First-principles data

At the PBE0-D3(BJ) on r2SCAN+rVV10 geometries level, the reaction Si-H + CH3OH → Si-OCH3 + H2 of one molecule with one Si-H bond in hydrogenated amorphous silicon, with 10% H (modelled as H12Si108) (at one 1.5 Å bond picked for a low transition state, with the attacked Si bonded to H at 1.50, Si at 2.35, Si at 2.45 and Si at 2.49 Å, and the leaving H to 1 Si) (remark: barely checked against measurements; a learned potential made the glass; other bonds change too; some cells of the glass have a lower form; probably about 0.2 eV too low, to judge by coupled cluster on molecules; counted from a lower form of the glass) shows a relative TS energy ΔE_TS (w.r.t. the gas-phase reactant and guest-free glass) of 1.22 eV.

According to r2SCAN on r2SCAN+rVV10 geometries, the reaction La-O + CH3OH → La-OCH3 + H-O of one molecule with one La-O bond in LaAlO3 in non-crystalline form (at one representative 2.33 Å La–O bond, attacked La coordinated by 7 O, leaving O by 1 Al and 2 La at 98° and 131° to that bond) (remark: barely checked against measurements; a learned potential made the glass; other bonds change too; probably about 0.2 eV too low, to judge by coupled cluster on molecules; the search is unsure in glasses with a metal; the attacked bond doesn't fully break; includes a lasting rearrangement of the glass; a higher saddle may lie on the way) has a relative TS energy ΔE_TS (w.r.t. the gas-phase reactant and guest-free glass) of 2.31 eV.

According to r2SCAN+rVV10, the reaction Ti-O + NH3 → Ti-NH2 + H-O of one molecule with one Ti-O bond in TiSi2O6 in non-crystalline form (scission of a representative 1.79 Å bond, with 5 O around the attacked titanium and 2 Ti subtending 120° at the leaving oxygen) (remark: barely checked against measurements; a learned potential made the glass; probably about 0.2 eV too low, to judge by coupled cluster on molecules; the search is unsure in glasses with a metal; the attacked bond doesn't fully break; a higher saddle may lie on the way) has a relative TS energy ΔE_TS (w.r.t. the gas-phase reactant and guest-free glass) of 1.03 eV.

According to rev-vdW-DF2 on r2SCAN+rVV10 geometries, the reaction Si-O + HCl → Si-Cl + H-O of one molecule with one Si-O bond in La2Si2O7 in non-crystalline form (single typical site, bond length 1.69 Å, target Si coordination: 4 O, leaving O coordination: 2 Si and 1 La, angles to the bond at O: 90°, 135°) (remark: barely checked against measurements; a learned potential made the glass; other bonds change too; probably about 0.2 eV too low, to judge by coupled cluster on molecules; the search is unsure in glasses with a metal; the highest of 3 saddles; leaves out any barrier to the bond's final parting; includes a lasting rearrangement of the glass) has a relative TS energy ΔE_TS (w.r.t. the gas-phase reactant and guest-free glass) of 3.34 eV.

According to PBE0-D3(BJ) on r2SCAN+rVV10 geometries, the reaction Ti-O + H2 → Ti-H + H-O of one molecule with one Ti-O bond in amorphous SrTiO3 (at one 1.79 Å bond picked for a low transition state, with the attacked Ti bonded to 5 O, and the leaving O to 1 Ti and 3 Sr at angles of 108°, 119° and 131° to the bond) (remark: barely checked against measurements; a learned potential made the glass; other bonds change too; probably about 0.2 eV too low, to judge by coupled cluster on molecules; the search is unsure in glasses with a metal; reducing the cations instead may be far more favourable; the attacked bond doesn't fully break) has a relative TS energy ΔE_TS (w.r.t. the gas-phase reactant and guest-free glass) of 0.74 eV.

According to rev-vdW-DF2//r2SCAN+rVV10, the etch step (*O)SiCl3 + HCl(g) + H2O(g) → *OH + H2O(g) + SiCl4(g) (HCl breaking the last Si-O back bond, with H2O as the proton's relay; once the site has reacted with 2 HCl) on α-cristobalite SiO2(101) slab terminated by 4.9 single Si–OH groups per nm² of surface (A_cell = 1.63 nm²) (remark: r2SCAN+rVV10 missed its lab check on barriers; a higher saddle may lie on the way; the saddle covers only a later part of the step; the saddle covers only part of the step) has a transition-state energy relative to the separated reactants of 0.70 eV and a reverse barrier height measured from the adsorbed product state of 1.27 eV.

At the rev-vdW-DF2 on r2SCAN+rVV10 geometries level, the reaction Ge-Se + CH3OH → Ge-OCH3 + H-Se of one molecule with one Ge-Se bond in GeSe in non-crystalline form (minimum over the sampled bonds of this type) (remark: barely checked against measurements; a learned potential made the glass; probably about 0.2 eV too low, to judge by coupled cluster on molecules; a higher saddle may lie on the way) shows a relative TS energy ΔE_TS (w.r.t. the gas-phase reactant and guest-free glass) of 0.57 eV.

At the RPBE//r2SCAN+rVV10 level, the reaction N-H* + Ir(acac)3 → N-Ir(acac)2* + Hacac (first ligand exchange) on β-Si3N4(0001) with 6.0 NH2 and 6.0 NH per nm² (1.50 nm² cell) (remark: r2SCAN+rVV10 missed its lab check on barriers; a structure isn't fully relaxed) shows a transition-state energy relative to the separated reactants of 3.03 eV.

At the r2SCAN on r2SCAN+rVV10 geometries level, the reaction Si-O + H2S → Si-SH + H-O of one molecule with one Si-O bond in a-SiOC (9 at.% C, H-free, Si42C10O64 supercell) (for one representative 1.66 Å Si–O bond, attacked Si coordinated by 3 O and 1 C, leaving O by 2 Si, Si–O–Si angle 129°) (remark: barely checked against measurements; the glass is a bond-switching model; probably about 0.2 eV too low, to judge by coupled cluster on molecules; a higher saddle may lie on the way) shows a relative TS energy ΔE_TS (w.r.t. the gas-phase reactant and guest-free glass) of 2.73 eV and an activation energy E_a from the lowest-energy pre-reaction state at the bond of 2.84 eV.

According to r2SCAN on r2SCAN+rVV10 geometries, the reaction Si-O + H2 → Si-H + H-O of one molecule with one Si-O bond in ZrSiO4 in non-crystalline form (scission of a representative 1.64 Å bond, with 4 O around the attacked silicon and 2 Si subtending 120° at the leaving oxygen) (remark: barely checked against measurements; a learned potential made the glass; other bonds change too; probably about 0.2 eV too low, to judge by coupled cluster on molecules; the search is unsure in glasses with a metal; the highest of 2 saddles) has a relative TS energy ΔE_TS (w.r.t. the gas-phase reactant and guest-free glass) of 2.55 eV and an activation energy E_a from the lowest-energy pre-reaction state at the bond of 2.36 eV.

According to PBE0-D3(BJ) on r2SCAN+rVV10 geometries, the reaction Si-C + H2 → Si-H + H-C of one molecule with one Si-C bond in amorphous SiCN:H with a hydrogen content of 21 at.% (simulation cell Si46N32C26H28) (attack at Si bearing 2 N and 2 C, on one 1.9 Å bond picked for its low-lying product, the leaving C shared by 3 Si at 110° and 117° to the bond) (remark: barely checked against measurements; the glass is a bond-switching model; other bonds change too; this glass's gap and easiest reactions may be those of defects; probably about 0.2 eV too low, to judge by coupled cluster on molecules) has a relative TS energy ΔE_TS (w.r.t. the gas-phase reactant and guest-free glass) of 2.19 eV and an activation energy E_a from the lowest-energy pre-reaction state at the bond of 1.54 eV.

According to HSE06-D3(BJ)//r2SCAN+rVV10, the etch step (*Si)2SiCl2 + Cl(g) → (*Si)SiCl3 + *Si• (Cl• breaking the Si-Si back bond; once the site has reacted with 1 Cl2) on Si(111) whose top-layer Si atoms each carry one Cl (1.15 nm² slab cell) (remark: this method missed its lab check on barriers; an adsorbed atom starts beneath the surface; includes the strain of a crowded layer; semilocal DFT tends to lower or remove radicals' barriers; without the halogen atom's spin-orbit coupling) has a transition-state energy relative to the separated reactants of 0.15 eV.

At the r2SCAN+rVV10 level, the reaction Nb-O + H2 → Nb-H + H-O of one molecule with one Nb-O bond in Nb2O5 in non-crystalline form (for cleavage of one 1.88 Å bond chosen for its low transition- and final-state energies, with attack on Nb bound to 5 O and the leaving O bridging 2 Nb at 99°) (remark: barely checked against measurements; a learned potential made the glass; probably about 0.2 eV too low, to judge by coupled cluster on molecules; the search is unsure in glasses with a metal; reducing the cations instead may be far more favourable; the attacked bond doesn't fully break) shows a relative TS energy ΔE_TS (w.r.t. the gas-phase reactant and guest-free glass) of 0.97 eV and an activation energy E_a from the lowest-energy pre-reaction state at the bond of 0.50 eV.

According to r2SCAN on r2SCAN+rVV10 geometries, the reaction Si-O + HCl → Si-Cl + H-O of one molecule with one Si-O bond in BPSG (Si28B6P4O75 model, Si:B:P = 14:3:2) (minimum over the sampled bonds of this type) (remark: barely checked against measurements; the glass is a bond-switching model; probably about 0.2 eV too low, to judge by coupled cluster on molecules; a higher saddle may lie on the way) has a relative TS energy ΔE_TS (w.r.t. the gas-phase reactant and guest-free glass) of 1.03 eV.

At the r2SCAN on r2SCAN+rVV10 geometries level, the reaction Si-O + H2 → Si-H + H-O of one molecule with one Si-O bond in BSG (Si30B8O72, B:Si = 4:15) (one 1.62 Å bond chosen for a low-energy saddle point, first coordination shell 4 O around the attacked Si and 1 B + 1 Si around the leaving O, whose bond angle is 136°) (remark: barely checked against measurements; the glass is a bond-switching model; probably about 0.2 eV too low, to judge by coupled cluster on molecules) shows a relative TS energy ΔE_TS (w.r.t. the gas-phase reactant and guest-free glass) of 2.37 eV and an activation energy E_a from the lowest-energy pre-reaction state at the bond of 2.40 eV.

According to PBE0-D3(BJ) on r2SCAN+rVV10 geometries, the reaction Ge-O + NH3 → Ge-NH2 + H-O of one molecule with one Ge-O bond in amorphous GeO2 (at one 1.76 Å bond picked as typical, with the attacked Ge bonded to O at 1.76, O at 1.76, O at 1.76 and O at 1.77 Å, and the leaving O to 2 Ge at an angle of 126° to the bond) (remark: barely checked against measurements; a learned potential made the glass; probably about 0.2 eV too low, to judge by coupled cluster on molecules; the highest of 2 saddles; includes a lasting rearrangement of the glass; a higher saddle may lie on the way) has a relative TS energy ΔE_TS (w.r.t. the gas-phase reactant and guest-free glass) of 1.02 eV.

At the r2SCAN on r2SCAN+rVV10 geometries level, the reaction Si-CH3 + HBr → Si-Br + CH4 of one molecule with one Si-CH3 bond in methyl-terminated OSG (SiCOH) with Me/Si ≈ 0.33 (Si30C10O55H30 cell) (one bond chosen as representative, 1.83 Å long, coordination 3 O + 1 C at the attacked Si and 3 H + 1 Si at the leaving C, angles to the bond at that C 109°, 111°, 112°) (remark: barely checked against measurements; the glass is a bond-switching model; probably about 0.2 eV too low, to judge by coupled cluster on molecules) shows a relative TS energy ΔE_TS (w.r.t. the gas-phase reactant and guest-free glass) of 1.98 eV and an activation energy E_a from the lowest-energy pre-reaction state at the bond of 1.96 eV.

According to r2SCAN+rVV10, the reaction Hf-O + H2 → Hf-H + H-O of one molecule with one Hf-O bond in amorphous Hf2Si2O5N2 (at one 2.11 Å bond picked for a low product, with the attacked Hf bonded to 4 O and 2 N, and the leaving O to 3 Hf at angles of 91° and 122° to the bond) (remark: barely checked against measurements; a learned potential made the glass; probably about 0.2 eV too low, to judge by coupled cluster on molecules; the search is unsure in glasses with a metal) has a relative TS energy ΔE_TS (w.r.t. the gas-phase reactant and guest-free glass) of 1.34 eV and an activation energy E_a from the lowest-energy pre-reaction state at the bond of 0.51 eV.

At the rev-vdW-DF2 on r2SCAN+rVV10 geometries level, the reaction Sn-O + H2O → Sn-OH + H-O of one molecule with one Sn-O bond in ZnSnO3 in non-crystalline form (minimum over the sampled bonds of this type) (remark: barely checked against measurements; a learned potential made the glass; probably about 0.2 eV too low, to judge by coupled cluster on molecules; the search is unsure in glasses with a metal; the molecule may have easier ways to react; the attacked bond doesn't fully break) shows a relative TS energy ΔE_TS (w.r.t. the gas-phase reactant and guest-free glass) of 0.54 eV.

At the rev-vdW-DF2 on r2SCAN+rVV10 geometries level, the reaction Si-H + HBr → Si-Br + H2 of one molecule with one Si-H bond in amorphous Si40C44H60 (SiC:H, [H] = 42 at.%) (a single 1.49 Å bond taken as typical, Si under attack has 2 Si–H and 2 Si–C bonds, leaving H is bonded to 1 Si) (remark: barely checked against measurements; the glass is a bond-switching model; probably about 0.2 eV too low, to judge by coupled cluster on molecules) shows a relative TS energy ΔE_TS (w.r.t. the gas-phase reactant and guest-free glass) of 1.42 eV and an activation energy E_a from the lowest-energy pre-reaction state at the bond of 0.99 eV.

At the r2SCAN on r2SCAN+rVV10 geometries level, the reaction As-As + HF → As-F + H-As of one molecule with one As-As bond in As2Se3 in non-crystalline form (averaged over 3 representative bonds) (remark: barely checked against measurements; a learned potential made the glass; probably about 0.2 eV too low, to judge by coupled cluster on molecules; at some sites a higher saddle may lie on the way) shows a relative TS energy ΔE_TS (w.r.t. the gas-phase reactant and guest-free glass) of 1.60 eV and an activation energy E_a from the lowest-energy pre-reaction state at the bond of 1.74 eV.

According to PBE0-D3(BJ) on r2SCAN+rVV10 geometries, the reaction Ti-O + CH3OH → Ti-OCH3 + H-O of one molecule with one Ti-O bond in TiO2 in non-crystalline form (one bond selected for low E_product, r = 1.93 Å, θ(Ti–O–Ti) = 155°, nearest neighbors of attacked Ti: 5 O, of leaving O: 2 Ti) (remark: barely checked against measurements; a learned potential made the glass; other bonds change too; probably about 0.2 eV too low, to judge by coupled cluster on molecules; the search is unsure in glasses with a metal; the attacked bond doesn't fully break; includes a lasting rearrangement of the glass) has a relative TS energy ΔE_TS (w.r.t. the gas-phase reactant and guest-free glass) of 1.14 eV.

At the r2SCAN on r2SCAN+rVV10 geometries level, the reaction Si-OH + HBr → Si-Br + H2O of one molecule with one Si-OH bond in SiO2 (amorphous, Si:OH = 6:1, model formula Si36O75H6) (for cleavage of one typical Si–O bond of length 1.61 Å, Si center bound to 4 O, departing O bound to 1 H and 1 Si, Si–O–H angle 121°) (remark: barely checked against measurements; the glass is a bond-switching model; probably about 0.2 eV too low, to judge by coupled cluster on molecules; the highest of 2 saddles; includes a lasting rearrangement of the glass; a higher saddle may lie on the way) shows a relative TS energy ΔE_TS (w.r.t. the gas-phase reactant and guest-free glass) of 1.31 eV.

According to rev-vdW-DF2 on r2SCAN+rVV10 geometries, the reaction Al-O + NH3 → Al-NH2 + H-O of one molecule with one Al-O bond in Al2SiO5 in non-crystalline form (single reaction site picked for a low TS: breaking bond 1.7 Å, first shell of attacked Al 4 O, first shell of leaving O 2 Al, angle at leaving atom 126°) (remark: barely checked against measurements; a learned potential made the glass; other bonds change too; probably about 0.2 eV too low, to judge by coupled cluster on molecules; the search is unsure in glasses with a metal; the attacked bond doesn't fully break) has a relative TS energy ΔE_TS (w.r.t. the gas-phase reactant and guest-free glass) of 0.02 eV.